When interstitial O near the interface of amorphous Al2O3 on amorphous InGaZn4O7 (4.4 Å into the amorphous Al2O3 from interface 1, bonded to 3 Al at charge +2, bonded to 4 Al at charge -2) is calculated with HSE06 (remark: one site in one model), the integrated spin density in charge state -2 is 0.00 μB, the closest-neighbor bond length of the O atom, to Al, charge state -2 is 1.795 angstrom and the intrinsic atomic orbital (IAO) partial charge of O in charge state -2 is -0.87 e. We ran HSE06 on a Ga vacancy near the GaN(1-100)/SiO2 interface (4.3 Å into the GaN from interface 2, at a site bonded to 4 N) (remark: one site in one model; the defect moves or rebonds away from this site) and found that its integrated spin density in charge state +1 is 0.00 μB and its minimum N–N distance across the vacancy (q = +1) is 1.12 angstrom. We ran HSE06 on the Pt_Si–H complex near the Si(001)/Si3N4 interface (3.9 Å into the Si from interface 1) (remark: one site in one model) and found that its integrated spin density in charge state -2 is 1 μB and its maximum Hirshfeld spin moment on a single atom (Pt), charge state -2 is 0.23 μB. We ran HSE06 on a Si vacancy near the interface of Al2O3 on 4H-SiC(0001) (0.8 Å into the 4H-SiC from interface 1, the Si face, (0001), of 4H-SiC against Al2O3, at a site bonded to 3 C + 1 O) (remark: one site in one model; a broken-symmetry spin state) and found that its integrated spin density in charge state -1 is 1 μB, its closest O···C approach across the vacancy at charge state -1 is 3.17 angstrom and its maximum Hirshfeld spin moment on a single atom (C), charge state -1 is 0.58 μB. We ran HSE06 on an O vacancy with added 2 H near the interface of SiO2 on Si(001) (model 2) (0.2 Å into the amorphous SiO2 from interface 1) (remark: one site in one model) and found that its integrated spin density in charge state +2 is 0.00 μB. When a neighbouring Nb_W + P_S defect pair in a free-standing 2H-WS2 monolayer is calculated with HSE06 (remark: such sites, shapes and spins missed their lab check), the overall spin moment when the charge is +1 is 3 μB, the nearest-neighbour Nb–P distance in charge state +1 is 2.44 angstrom, the Bader charge of Nb for the defect in charge state +1 is 1.65 e, the nearest-neighbour P–W distance in charge state +1 is 2.41 angstrom, the Bader charge of P for the defect in charge state +1 is -0.56 e and the nearest-neighbour Nb–S distance in charge state 0 is 2.42 angstrom. We ran HSE06 on substitutional In on an Hf site near the amorphous HfO2/amorphous InGa3Zn2O8 interface (5.7 Å into the amorphous HfO2 from interface 2, at a site bonded to 7 O) (remark: one site in one model) and found that its integrated spin density in charge state -1 is 0.00 μB, its closest-neighbor bond length of the In atom, to O, charge state -1 is 2.031 angstrom and its intrinsic atomic orbital (IAO) partial charge of In in charge state -1 is 1.18 e. When a near-interface V_As–S defect at Al2O3 on the cation-terminated In0.5Ga0.5As(001) surface (2.0 Å into the In0.5Ga0.5As from interface 1, the upper cation-terminated (001) face of In0.5Ga0.5As against Al2O3) is calculated with HSE06 (remark: one site in one model), the integrated spin density in charge state -1 is 0.00 μB, the closest-neighbor bond length of the S atom, to Ga, charge state -1 is 2.387 angstrom and the intrinsic atomic orbital (IAO) partial charge of S in charge state -1 is -0.26 e. We ran HSE06 on a Si vacancy close to the SiO2/strained Si0.75Ge0.25(110) interface (in-plane lattice constant of Si) (0.8 Å into the Si0.75Ge0.25 from interface 2, at a site bonded to 1 O + 3 Si) (remark: one site in one model) and found that its integrated spin density in charge state -2 is 0.00 μB and its closest O···Si approach across the vacancy at charge state -2 is 1.70 angstrom. We ran HSE06 on a Si vacancy with added 3 H near the interface of SiO2 on the polar faces of 4H-SiC (0.7 Å into the 4H-SiC from interface 1, the Si face, (0001), of 4H-SiC against SiO2) (remark: one site in one model; the passivant doesn't stay bonded at the defect; the defect moves or rebonds away from this site; its rebonding leaves an atom further out short of a bond; its depth differs with its charge) and found that its integrated spin density in charge state +3 is 0.00 μB. When single N atom on free-standing 1H-MoS2 (monolayer), O_S substitutional defect on the upper face (at its deepest site) is calculated with r2SCAN+rVV10 (remark: bonds of the sheet break open), the total magnetic moment μ_tot (spin contribution) is 1 μB. When interstitial Ga near the a-HfO2/a-In3GaZn2O8 interface (7.0 Å into the amorphous In3GaZn2O8 from interface 2, bonded to 4 O at charge +3) is calculated with HSE06 (remark: one site in one model), the integrated spin density in charge state +3 is 0.00 μB, the closest-neighbor bond length of the Ga atom, to O, charge state +3 is 1.792 angstrom and the intrinsic atomic orbital (IAO) partial charge of Ga in charge state +3 is 1.07 e. We ran HSE06 on V_Ga near the Si3N4/Al0.25Ga0.75N interface on the polar faces of Al0.25Ga0.75N (5.8 Å into the Al0.25Ga0.75N from interface 1, the metal face, (0001), of Al0.25Ga0.75N against Si3N4, at a site bonded to 4 N) (remark: one site in one model; the defect moves or rebonds away from this site) and found that its integrated spin density in charge state +2 is 1 μB, its minimum N–N distance across the vacancy (q = +2) is 1.43 angstrom and its maximum Hirshfeld spin moment on a single atom (N), charge state +2 is 0.60 μB. When As substituting for Ga near the pseudomorphic In0.5Ga0.5As/InP(001) interface (2.3 Å into the In0.5Ga0.5As from interface 1, at a site bonded to 4 As) is calculated with HSE06 (remark: one site in one model), the integrated spin density in charge state 0 is 0.00 μB, the minimum bond length at the As atom (As–As bond), charge state 0 is 2.562 angstrom and the intrinsic atomic orbital (IAO) partial charge of As in charge state 0 is 0.22 e. When an N vacancy near the pseudomorphic Al0.5Ga0.5N/GaN(0001) interface (6.1 Å into the GaN from interface 2, the N face, (000-1), of GaN against Al0.5Ga0.5N, at a site bonded to 4 Ga) is calculated with HSE06 (remark: one site in one model), the integrated spin density in charge state +1 is 0.00 μB and the minimum Ga–Ga distance across the vacancy (q = +1) is 3.19 angstrom. When near-interface V_O in a HfO2/SiO2/Si(001) heterostructure (1.7 Å into the amorphous SiO2 from interface 3, the second interface of SiO2 with HfO2, at a site bonded to 2 Si) is calculated with HSE06 (remark: one site in one model), the integrated spin density in charge state 0 is 0.00 μB and the minimum Si–Si distance across the vacancy (q = 0) is 2.49 angstrom. We ran HSE06 on interstitial O near the amorphous Al2O3/β-Ga2O3(-201) interface (3.1 Å into the amorphous Al2O3 from interface 1, bonded to 2 Al + 1 O at charge +2, bonded to 3 Al at charge -2) (remark: one site in one model; its depth differs with its charge) and found that its integrated spin density in charge state +2 is 0.00 μB, its minimum bond length at the O atom (O–O bond), charge state +2 is 1.428 angstrom and its intrinsic atomic orbital (IAO) partial charge of O in charge state +2 is -0.41 e. We ran HSE06 on gallium on the arsenic site near the Al2O3/GaAs(001) interface (As-terminated GaAs) (9.4 Å into the GaAs from interface 2, the lower As-terminated (001) face of GaAs against Al2O3, at a site bonded to 4 Ga) (remark: one site in one model) and found that its integrated spin density in charge state -2 is 0.00 μB, its minimum bond length at the Ga atom (Ga–Ga bond), charge state -2 is 2.374 angstrom and its intrinsic atomic orbital (IAO) partial charge of Ga in charge state -2 is -0.39 e. When near-interface V_O in a Hf0.5Zr0.5O2/SiO2/Si(001) heterostructure (4.6 Å into the amorphous Hf0.5Zr0.5O2 from interface 2, the first interface of SiO2 with Hf0.5Zr0.5O2, at a site bonded to 2 Hf + 1 Zr) is calculated with HSE06 (remark: one site in one model), the integrated spin density in charge state 0 is 0.00 μB and the closest Zr···Hf approach across the vacancy at charge state 0 is 3.14 angstrom. When an S vacancy with added NH near the interface of amorphous Al2O3 on monolayer MoS2 (1.5 Å into the monolayer MoS2 from interface 1) is calculated with HSE06+D3(BJ) (remark: one site in one model), the integrated spin density in charge state 0 is 0.00 μB. We ran HSE06 on interstitial O near the a-ZrO2/a-Al2O3 interface (2.7 Å into the amorphous ZrO2 from interface 1, bonded to 1 Al + 1 O at charge +2, bonded to 3 Al at charge -2) (remark: one site in one model; the defect moves or rebonds away from this site; its depth differs with its charge) and found that its integrated spin density in charge state +1 is 1 μB, its minimum bond length at the O atom (O–O bond), charge state +1 is 1.290 angstrom, its intrinsic atomic orbital (IAO) partial charge of O in charge state +1 is -0.20 e and its maximum Hirshfeld spin moment on a single atom (O), charge state +1 is 0.45 μB. When a regular Si-Si bond with added O near the interface of SiO2 on relaxed Si0.25Ge0.75(001) (0.7 Å into the Si0.25Ge0.75 from interface 2) is calculated with HSE06 (remark: one site in one model), the integrated spin density in charge state 0 is 0.00 μB, the closest-neighbor bond length of the O atom, to Si, charge state 0 is 1.622 angstrom and the intrinsic atomic orbital (IAO) partial charge of O in charge state 0 is -0.92 e. When interstitial O near the interface of SiO2 on Si3N4 (1.4 Å into the amorphous Si3N4 from interface 2, bonded to 2 Si at charge +2, bonded to 2 Si at charge -2) is calculated with HSE06 (remark: one site in one model), the integrated spin density in charge state 0 is 0.00 μB, the closest-neighbor bond length of the O atom, to Si, charge state 0 is 1.616 angstrom and the intrinsic atomic orbital (IAO) partial charge of O in charge state 0 is -0.91 e. When a Ge dangling bond (backed by two Si and one Ge) with N in place of the Ge near the interface of SiO2 on relaxed Si0.5Ge0.5(001) (1.4 Å into the Si0.5Ge0.5 from interface 1) is calculated with HSE06 (remark: one site in one model), the integrated spin density in charge state +2 is 0.00 μB, the closest-neighbor bond length of the N atom, to Si, charge state +2 is 1.695 angstrom and the intrinsic atomic orbital (IAO) partial charge of N in charge state +2 is -1.00 e. We ran HSE06 on V_N + H near the Al2SiO5/GaN(0001) interface (1.5 Å into the GaN from interface 1, the Ga face, (0001), of GaN against Al2SiO5) (remark: one site in one model; its depth differs with its charge) and found that its integrated spin density in charge state -1 is 1 μB, its closest-neighbor bond length of the H atom, to Ga, charge state -1 is 1.615 angstrom, its intrinsic atomic orbital (IAO) partial charge of H in charge state -1 is -0.13 e and its maximum Hirshfeld spin moment on a single atom (Ga), charge state -1 is 0.24 μB. We ran HSE06-D3(BJ) on r2SCAN+rVV10 geometries on one F atom on a free-standing trigonal prismatic (1H) WSe2 monolayer with one top-plane Se atom removed (where it lands from below) and found that its total magnetic moment μ_tot (spin contribution) is 1 μB and its calculated Eg at Γ (80-atom periodic sheet) is 1.01 eV. When an O vacancy with added NH near the a-HfO2/a-SiO2 interface (1.2 Å into the amorphous HfO2 from interface 1) is calculated with HSE06 (remark: one site in one model; its depth differs with its charge), the integrated spin density in charge state +1 is 1 μB and the maximum Hirshfeld spin moment on a single atom (N), charge state +1 is 0.74 μB. When an O vacancy near the interface of amorphous HfO2 on monolayer WS2 (6.1 Å into the amorphous HfO2 from interface 2, at a site bonded to 3 Hf) is calculated with HSE06+D3(BJ) (remark: one site in one model), the integrated spin density in charge state +1 is 1 μB, the minimum Hf–Hf distance across the vacancy (q = +1) is 3.47 angstrom and the maximum Hirshfeld spin moment on a single atom (Hf), charge state +1 is 0.56 μB. When a lone Ti adatom on free-standing phosphorene-like (puckered) monolayer SnSe is calculated with HSE06 (remark: the same atoms are lower as another defect; such sites, shapes and spins missed their lab check), the overall spin moment when the charge is -1 is 1 μB, the nearest-neighbour Ti–Se distance in charge state -1 is 2.36 angstrom, the Ti height above the top atomic layer in charge state -1 is 0.17 angstrom, the Bader charge of Ti for the defect in charge state -1 is 1.30 e, the overall spin moment when the charge is -2 is 2 μB and the nearest-neighbour Ti–Se distance in charge state -2 is 2.54 angstrom. We ran HSE06 on a vacant oxygen site near the boundary between amorphous SiO2 and the (010) face of β-phase Ga2O3 (5.8 Å into the amorphous SiO2 from interface 1, at a site bonded to 2 Si) (remark: one site in one model) and found that its integrated spin density in charge state +2 is 0.00 μB and its minimum Si–Si distance across the vacancy (q = +2) is 5.07 angstrom. When an O vacancy near the interface of Al2O3 on In-terminated InP(001) (3.5 Å into the amorphous Al2O3 from interface 1, the upper cation-terminated (001) face of InP against Al2O3, at a site bonded to 3 Al) is calculated with HSE06 (remark: one site in one model), the integrated spin density in charge state +1 is 1 μB, the minimum Al–Al distance across the vacancy (q = +1) is 3.12 angstrom and the maximum Hirshfeld spin moment on a single atom (Al), charge state +1 is 0.26 μB. We ran HSE06 on oxygen vacancy (V_O) in the vicinity of the GeO2/Ge(110) interface (4.4 Å into the amorphous GeO2 from interface 1, at a site bonded to 2 Ge) (remark: one site in one model) and found that its integrated spin density in charge state +1 is 1 μB, its minimum Ge–Ge distance across the vacancy (q = +1) is 4.24 angstrom and its maximum Hirshfeld spin moment on a single atom (Ge), charge state +1 is 0.61 μB.